First-principles data

| Formula | Space group | Case | Functional | Remark | Result |
|---|---|---|---|---|---|
| wurtzite aluminium nitride | P6$_{3}$mc, #186 | pair made of a Hf-for-Al substitution and a Ti-for-Al substitution, charge -1, spin 3/2, about C1 symmetry, nucleus: N with 4 Al at 1.87 to 1.92 Å, 3.53 Å from the atom with the most spin | r²SCAN on HSE06 geometries | the ground state is unsure | C$_{Q}$(¹⁴N) -0.20 MHz; site spin magnetisation (Voronoi-cell integration) 0.044 electrons |
| h-BN | P63/mmc | N on B's site next to interstitial H, at the measured lattice, charge 0, spin 1/2, about Cs symmetry, nucleus: N with 1 H at 1.00 Å and 2 B at 1.42 Å, 2.41 Å from the atom with the most spin | r²SCAN on HSE06 geometries | the sign means little, as η is near 1 | C$_{Q}$(¹⁴N) 1.86 MHz |
| hexagonal gallium(III) nitride | - | pair made of a F-for-N substitution and a P-for-N substitution, charge +1, spin 1/2, about C1 symmetry, nucleus: N with 4 Ga at 1.92 to 1.96 Å, 3.43 Å from the atom with the most spin, mean of 2 alike | PBEsol on HSE06 geometries | this charge is never the stable one; the sign means little, as η is near 1 | C$_{Q}$(¹⁴N) 0.32 MHz |